According to transition-state theory with Eckart tunneling on ωB97M-V//ωB97X-D3(BJ), the gas-phase ligand exchange Ru(EtCp)(dmpd) + AlH3 → RuH(EtCp) + AlH2(dmpd) (dmpd: 2,4-dimethylpentadienyl) (remark: not checked against measurements; in ωB97M-V at 300 °C it's limited by the products' separation, so only an upper bound; one step's saddle wasn't found in DFT) has a log₁₀[k∞(100 °C)/(cm³ molec⁻¹ s⁻¹)] of -37.1, a log₁₀[k∞(200 °C)/(cm³ molec⁻¹ s⁻¹)] of -30.4, a log₁₀[k∞(300 °C)/(cm³ molec⁻¹ s⁻¹)] of -26.1 and a log₁₀[k∞(400 °C)/(cm³ molec⁻¹ s⁻¹)] of -23.0.
According to PBEsol ΔSCF on r2SCAN+rVV10 geometries, a Cl atom (in Cl2MoO; bonded to Mo; one of 2 alike) of reacted MoO2Cl2 (split into Cl2MoO (on N) and O (on Si)) on Si(100)-2×1 surface saturated with H–Si–Si–NH₂ dimers, all oriented the same way within a row (coverage 0.85 per nm²) (remark: not checked against measurements; other products may be lower) has a chemical shift ΔEb of the chlorine 2p3/2 binding energy relative to chlorine bonded to molybdenum in MoO₂Cl₂ vapour of -4.68 eV.